First-principles data

Task: estimate the ωB97M-V/SMD//B3LYP-D4 with no outer waters result for [Ag(C$_2$H$_4$NO$_2$)(OH)]⁻(aq) (linear, singlet, ligand bound by 1 amine N; ligand, in any protonation state: glycinate).
Answer: HOMO energy -9.112 eV, LUMO energy (may be a diffuse state) 0.830 eV, continuum solvation energy -328.8 kJ/mol and dipole moment (about the center of mass) 14.86 D

Q: What does ωB97M-V/SMD//B3LYP-D4 with no outer waters give for [TiCl$_4$(H$_2$O)$_2$]⁻(aq) (octahedral structure, 2S + 1 = 2)?
A: The HOMO energy is -8.133 eV, the LUMO energy (may be a diffuse state) is 0.386 eV, the continuum solvation energy is -269.1 kJ/mol and the dipole moment (about the center of mass) is 11.62 D.

Q: What does ωB97M-V/SMD//B3LYP-D4 with no outer waters give for [Sn(C$_2$H$_4$NO$_2$)$_2$] in aqueous solution (distorted pyramidal, with the ion at the apex, singlet, ligand bound by 2 amine N and 2 carboxyl O; ligand, in any protonation state: glycinate)?
A: The HOMO energy is -8.917 eV, the LUMO energy (may be a diffuse state) is 0.835 eV, the continuum solvation energy is -140.3 kJ/mol and the dipole moment is 10.98 D.

Q: What does ωB97M-V/SMD//B3LYP-D4 with no outer waters give for the Ge(C$_2$O$_4$)$_2$(OH)$_2$²⁻ ion in water solution (octahedral, singlet, ligand bound by 4 carboxyl O; ligand, in any protonation state: oxalate)?
A: The HOMO energy is -10.137 eV, the LUMO energy (may be a diffuse state) is 0.845 eV, the continuum solvation energy is -713.5 kJ/mol and the dipole moment (about the center of mass) is 7.08 D.

Q: What does ωB97M-V/SMD//B3LYP-D4 with no outer waters give for the Ag(C$_3$H$_2$O$_4$)(OH)²⁻ ion in water solution (linear, singlet, ligand bound by 1 carboxyl O; ligand, in any protonation state: malonate)?
A: The HOMO energy is -9.035 eV, the LUMO energy (may be a diffuse state) is 0.819 eV, the continuum solvation energy is -805.8 kJ/mol and the dipole moment (about the center of mass) is 13.83 D.